According to r2SCAN + a wind-force scattering model, the jump of one host Lu atom into a neighboring Lu vacancy in Al2Lu in Fd-3m (3.34 Å jump with fractional vector 0.25, 0.25, 0.25) (remark: this method missed its lab check; its sign is often wrong in transition metals) has an electron-wind coefficient K = Z*_wind ρ for current along the jump (negative for a push along the electron flow) of -290 μΩ·cm.
According to LAK on r2SCAN geometries, Al-doped Si3Ge (P-4m2, 1.5×10²¹ cm⁻³, 4.17% of Si sites substituted) (ordered alloy, periodic array of neutral dopants, site beside 2 Si and 2 Ge, at the undoped r2SCAN lattice, site symmetry mm2, no spin-orbit coupling) (remark: not checked against measurements; another form is close in energy, and other methods may prefer it) has a number of mobile holes per impurity atom of 1.